Simulation summary

| Formula | Symmetry | System | Method | Remark | Result |
|---|---|---|---|---|---|
| vitreous Y2Si2O7 | - | one H2 molecule, most stable site in a single supercell, center 2.52 Å from the nearest unperturbed host atom, shortest guest–host distance d(H–O) = 2.38 Å | rev-vdW-DF2 on r2SCAN+rVV10 geometries | not checked against measurements; a learned potential made the glass | solution energy E_sol (gas-phase reference, negative = bound) -0.03 eV |
| Al diffusion along the Σ3 (112)[1-10] symmetric tilt grain boundary in fcc Rh | - | - | PBEsol | the same calculation in r2SCAN missed its lab check | activation energy for diffusion along [1-10] (including any defect formation energy) 2.67 eV; activation energy for diffusion along [11-1] (including any defect formation energy) 2.72 eV; activation energy difference relative to bulk diffusion, along the easiest direction -1.14 eV; ΔQ + E_seg for the direction of lowest activation energy, with ΔQ = Qgb − Q_bulk -1.25 eV |
| gas-phase ligand exchange B(CH3)3 + Si(CH3)3(N(CH3)2) → B(CH3)2(N(CH3)2) + Si(CH3)4 | - | - | transition-state theory with Eckart tunneling on ωB97M-V//ωB97X-D3(BJ) | not checked against measurements | log10 of the ratio of reaction rate to collision rate at 100 °C in the high-pressure limit -27.7; log10 of the ratio of reaction rate to collision rate at 200 °C in the high-pressure limit -23.5; log10 of the ratio of reaction rate to collision rate at 300 °C in the high-pressure limit -20.7; log10 of the ratio of reaction rate to collision rate at 400 °C in the high-pressure limit -18.7 |
| amorphous indium gallium zinc oxide with an atomic ratio of In:Ga:Zn = 1:1:2 | - | Ga atom (with a share of the trapped electrons; neighbours O at 1.89, 1.91 and 1.92 Å; nearest metal Zn at 2.45 Å; 3.36 Å from the defect) at interstitial H (charge -1; as a hydroxyl; nearest metals Zn at 2.5 Å, Zn at 2.6 Å, Ga at 2.7 Å, In at 2.9 Å and Zn at 3.0 Å) | r2SCAN | a learned potential made the glass; metals trap two of the electrons, and in HSE06 such forms are almost never as stable as charge +1; includes a lasting rearrangement of the glass | s-electron gain inside the atomic sphere vs. the same atom with no defect 0.11 |
| amorphous indium gallium zinc oxide with an atomic ratio of In:Ga:Zn = 2:3:1 | - | O atom (bonded to 3 In and 1 Ga at 1.98 to 2.28 Å), quenched structure 8, no defects | LAK on r2SCAN geometries | such values missed their lab check; a learned potential made the glass | ¹⁷O QCC (C_Q) -2.47 MHz |
| aqueous conversion of [SiO(C7H4O3)(OH)2]²⁻ (tetrahedral, singlet, ligand bound by 1 phenolic O) to [Si(C7H4O3)(OH)4]²⁻ (trigonal bipyramidal, singlet, ligand bound by 1 phenolic O) | - | balanced by liquid water; ligand, in any protonation state: salicylate | LC-ωPBE-D3(BJ)/SMD//B3LYP-D4 with no outer waters | not checked against measurements | standard Gibbs energy change (ΔG°, 25 °C) 12.7 kJ mol⁻¹ |
| (101) surface of α-cristobalite SiO2 with a single-silanol density of 4.9 nm⁻² | - | C atom (in C7H12NZr; bonded to 3 H and N; one of 2 alike) of the adsorbed product of the step O-Zr(C5H5)(NMe2)2* → O-ZrH(C5H5)(NMe2)* + MeN=CH2 (earlier: ZrCp(NMe2)3 binds at O-H and loses NMe2 as HNMe2), coverage = 0.61/nm2 | PBEsol ΔSCF on r2SCAN+rVV10 geometries | not checked against measurements; the product may have lower forms | C 1s BE shift vs. C bonded to 3 H and N in ZrCp(NMe2)3(g) 0.11 eV |
| ZrO2 (polar orthorhombic Pca2₁) doped with La on 6.25% of the cation sublattice and charge-balanced by vacancies on 1.56% of O sites | - | -1% biaxially strained (111) film, disorder represented by a single Zr30La2O63 SQS, concerted polarization flip via Pbcm as the oxygens pass between cations from one side of their plane to the other | LDA | not checked against measurements | switching barrier Eb 119.9 meV per formula unit; energy offset of the reversed-polarization state from the starting state, without dopant migration 7.0 meV per formula unit; half the switched polarization along c 64.7 μC cm⁻² |
| wurtzite gallium(III) nitride | P6_3mc, no. 186 | complex of fluorine replacing nitrogen and sulfur replacing nitrogen, most stable configuration of each charge state | r2SCAN | the pair may not be bound; not checked against measurements | lowest principal value of the elastic dipole tensor for q = +3, EF = E_VBM (positive = expansive) 18.3 eV; middle eigenvalue of the elastic dipole tensor, charge state +3, EF at the valence band maximum (positive for lattice expansion) 29.6 eV; highest elastic dipole principal value for the defect with charge +3, Fermi level at the top of the valence band (expansion positive) 29.7 eV |
| cubic boron phosphide | - | scandium replacing boron | HSE06 | not converged with the cell's size; less sure for a partly filled d or f shell; a charge may not be stable | double donor level (2+/1+) above Ev 0.25 eV; double donor level (2+/1+) below Ec 1.71 eV |
| R3m phase of InGaZnO4 with titanium impurities occupying 4% of the zinc lattice sites (4.9×10²⁰ per cm³) | - | non-SOC calculation, crystal with distinct Ga and Zn layers, ordered array of charge-neutral dopants, undoped lattice constants from r2SCAN | r2SCAN | the same calculation in HSE06 missed its lab check | Burstein–Moss shift of the undoped host at the same electron concentration in the rigid-band approximation 1.141 eV; m*_opt (undoped host, rigid bands, same electron concentration) 0.415 mₑ; ħω_p (unscreened, undoped host in the RBA, equal electron density) 1.81 eV |
| an extra N atom in amorphous Mo2C | - | in one cell, at the highest saddle of the easiest endless path, with nearby atoms Mo 1.95, Mo 1.96, Mo 2.03, Mo 2.17 Å away | r2SCAN | a learned potential made the glass | N net atomic charge (Bader partitioning) -1.31 e; N partial volume (approx.) 10.8 Å³; largest single-atom displacement in the host matrix (species: C) 0.89 Å |
| Ta in fcc Ir (at the Σ3 (112)[1-10] STGB) | - | on Ir sites, solute coverage 1.38 atoms/nm² | r2SCAN + Landauer transport | this method missed its lab check on pure metals' clean boundaries; the solute hardly binds there; the solute's site lies off the boundary plane; may not be converged | solute contribution to the specific grain boundary resistance 0.069 fΩ m²; specific resistance 0.644 fΩ m²; mean reflection coefficient for electrons 56.2 %; Landauer conductance per unit cross-sectional area 0.8731 ×10¹⁵ S/m² |
| amorphous In-Ga-O with In:Ga = 1:5 | - | 11 O atoms (those within 4 Å of the defect) at interstitial H (charge -1; as H on metal; nearest metals Ga at 1.6 Å, In at 2.3 Å, Ga at 3.0 Å, In at 3.1 Å and Ga at 3.2 Å) | r2SCAN | not checked against measurements; a learned potential made the glass; usually not the lowest form at this charge; without the cell's charged background, about 0.2 eV higher per unit of positive charge | mean O 1s ΔBE (initial state, same atoms, defective minus defect-free) -0.09 eV |
| NbSi2 | P6222 | Ru on Nb's site | r2SCAN | - | partial charge on ruthenium from Bader analysis -0.60 e; magnetic moment on the Ru atom 0 μB; V_rel -6.1 Å³; closest Ru-Si contact 2.57 Å; closest Ru-Nb contact 3.26 Å |
| boron nitride | F-43m, no. 216 | magnesium replacing boron, M_tot = 1 μ_B at q = 0, M_tot = 0 μ_B at q = -1 | HSE06 | - | total mass-weighted distortion ΔQ (0/-1) 0.43 amu^½ Å; maximum displacement of any atom between the q = 0 and q = -1 geometries 0.06 Å |
| amorphous indium gallium zinc oxide with an atomic ratio of In:Ga:Zn = 1:3:6 | - | O atom (neighbours Ga at 1.89 Å (which has 5 O), Zn at 1.95 Å (4 O), Zn at 2.12 Å (4 O), Ga at 2.17 Å (4 O); 2.84 Å from the defect) at an O vacancy with one H 2.4 Å away (charge 0; as H on metal; the missing O was bonded to 1 Ga and 2 Zn; the metals nearest to the vacant site are Zn at 1.6 Å, Ga at 1.8 Å, Ga at 2.7 Å, Zn at 2.9 Å and Zn at 3.4 Å) | LAK on r2SCAN geometries | not checked against measurements; a learned potential made the glass; this form is never the stable one in HSE06 | ¹⁷O Fermi contact term -64.1 MHz; ¹⁷O HFC tensor principal value of least magnitude -51.1 MHz; principal ¹⁷O hyperfine coupling constant of intermediate magnitude -51.8 MHz; principal ¹⁷O hyperfine coupling constant of largest magnitude -89.4 MHz |
| symmetric Σ7 (321)[-111] tilt grain boundary in RuAl (CsCl structure) decorated with Mn on Al sites | - | solute coverage 1.0 atoms/nm² | r2SCAN + Landauer transport | this method missed its lab check on pure metals' clean boundaries; the solute hardly binds there; the solute's site lies off the boundary plane; what a magnetic solute adds depends strongly on the functional; may not be converged | solute contribution to the specific grain boundary resistance 0.18 fΩ m²; specific resistance 1.30 fΩ m²; mean reflection coefficient for electrons 64.1 %; Landauer conductance per unit cross-sectional area 0.4913 ×10¹⁵ S/m² |
| the aqueous cleavage of the Si-O bond of Si(OH)3-OAs(OH)2 (a cluster model of arsenic-doped oxide) by HO2⁻ (keeping its O-O bond) | - | 3 further explicit waters, etchant at 1 mol/L, associative path | PBE0-D3(BJ)/SMD//B3LYP-D4 | this method missed its lab check | ΔG of the reactant complex vs. separated reactants (25 °C) -20.4 kJ mol⁻¹; Gibbs free energy of the first transition state (Si-O bond formation) relative to the separated reactants at 25 °C 24.4 kJ mol⁻¹; ΔGIM relative to the sum of the isolated reactants (adduct intermediate, T = 25 °C) 10.5 kJ mol⁻¹; free energy of the second transition state (Si–O bond breaking) relative to the isolated reactants at 25 °C 31.3 kJ mol⁻¹; ΔGPC relative to isolated reactants (T = 25 °C) -13.7 kJ mol⁻¹ |
| reaction 2 Ni(CH2CHCH2)Cp(g) + 7 [Al(CH3)2Cl]2(g) + 17/2 H2(g) → Ni2Al3(s) + 2 Al(CH2CHCH2)(CH3)2(g) + 2 AlCp(g) + 7 Al(CH3)Cl2(g) + 17 CH4(g) | - | - | CCSD(T) with measured sublimation enthalpies and rev-vdW-DF2's formation energy of the solid | - | change in enthalpy on reaction, ΔH, at 298 K -1.21 eV |
| Fe atom dissolved interstitially in amorphous Si3N4 | - | charge +3, Fermi level at the gap centre, ⟨lowest-energy site⟩ averaged over the simulation cells | r2SCAN | not checked against measurements; a learned potential made the glass; charge or spin leaves the guest in some cells; the guest binds to a flaw of the glass in some cells | solution energy relative to bulk Fe 4.16 eV; E_sol vs. isolated Fe atom -0.47 eV |
| Si(100)-(2×1), with one H on each dimer atom | - | etch step F2(g) → 2 F (together on a further Si), with the surface's Si-Si and Si-H parted, and Si-H formed (the first reaction of F2 near the Si-Si dimer bond of (*Si)2(*SiH)SiF), 1.18 nm² cell | HSE06-D3(BJ)//r2SCAN+rVV10 | not checked against measurements; other bonds change too | reaction energy ΔEr from the isolated reactants to the product -7.29 eV |
| amorphous Al2O3 on amorphous InGa3Zn2O8 | - | In atom (bonded to 5 O at 2.00 to 2.23 Å; 2.8 Å from the defect's centre; 1.6 Å into the amorphous InGa3Zn2O8 from the interface) at an O vacancy with added 2 H (charge +4; 0.4 Å into the amorphous Al2O3 from the interface) in a stack | HSE06 | one small model of the interface; includes a wider rearrangement of the stack; an unsure alignment; the passivant doesn't stay bonded at the defect | IAO atomic charge of indium in the electronic ground state 1.26 e |
| P-4m2 phase of InAlP2 in which cadmium substitutes for 12.5% of the indium atoms (1.4×10²¹ dopants per cm³) | - | ordered alloy, neutral dopants in a periodic supercell, undoped r2SCAN lattice parameters, without SOC | LAK on r2SCAN geometries | the same calculation in HSE06 missed its lab check | calculated dopant-induced band-gap change ΔEg between host-derived band edges -0.052 eV |
| the reaction TiCpCl3* → TiCl3* + (Cp)* on Si-terminated C54-TiSi2(111) precovered with 7.3 CH3 per nm² | - | 1.36 nm² cell | RPBE//rev-vdW-DF2 | the surface itself rearranges; counts from the reactant's rearranged layer; the top may be too high, as its layer is in a higher form than the reactant's; may include a further rebuilding of the surface; only an estimate, as no saddle converged | saddle-point energy with respect to the gaseous reactant 4.14 eV; transition-state destabilization relative to the clean surface, both energies referenced to the gas (positive = less stable) 2.04 eV |
| fourth transition state in the aqueous cleavage of the Si-O bond of SiF3-OHf(OH)3 (a cluster model of a silicate of Hf) by F⁻ | - | 3 further explicit waters, etchant at 1 mol/L, associative path; at this point: Si-O breaks | ωB97M-V/SMD//B3LYP-D4 | - | Wiberg bond order between the central Si and the leaving O 0.07; IAO atomic charge at the Si centre 2.03 e; IAO charge on the leaving O -0.90 e |
| RuSi | Pm-3m | in shear on (001) along [100], other stresses relaxed | RPBE | - | τ_true at shear strain γ = 1.4% 0.92 GPa; τ_true at shear strain γ = 3.5% 2.48 GPa; τ_true at shear strain γ = 7% 5.51 GPa; τ_true at shear strain γ = 10.5% 8.81 GPa |
| an extra H atom in amorphous W64B20N16 | - | mean over cells | r2SCAN on a learned potential's geometries | a learned potential made the glass | average hopping distance along the lowest-barrier endless path 1.4 Å |
| the fourth intermediate in the aqueous cleavage of the Ge-O bond of GeF3-OSiH3 (a cluster model of SiGe's oxide) by acid hydrolysis with H3O⁺ | - | 3 further explicit waters, etchant at 1 mol/L, associative path; at this point: adduct | B3LYP-D4/C-PCM | - | internuclear distance of the scissile Ge–O bond to the leaving group 1.987 Å |
| polar orthorhombic Hf0.25Zr0.75O2 (space group 29) with a cation-site Si fraction of 3.12% | - | fully relaxed, one Zr24Hf7SiO64 SQS, uniform switching through the tetragonal P4_2/nmc structure | LDA | not checked against measurements | switching barrier Eb 21.4 meV per formula unit; energy offset of the reversed-polarization state from the starting state, without dopant migration 0.1 meV per formula unit; half the switched polarization along c 51.4 μC cm⁻² |
| Zn7MgSe8 | F-43m, no. 216 | rhenium replacing zinc, ordered compound, not a random alloy, Wyckoff site 4b, 4 × Se at d_avg = 2.47 Å | r2SCAN | - | shortest Re–Se separation, defect charge 0 2.57 Å; Re dopant offset from the lattice site at q = 0 0.01 Å |
| amorphous indium gallium zinc oxide with an atomic ratio of In:Ga:Zn = 3:2:1 | - | Ga atom (bonded to 4 O at 1.79 to 1.91 Å), quenched structure 7, no defects | r2SCAN with semicore states | such values missed their lab check; a learned potential made the glass; the sign means little, as η is near 1 | ⁷¹Ga NMR quadrupolar coupling parameter C_Q 24.7 MHz |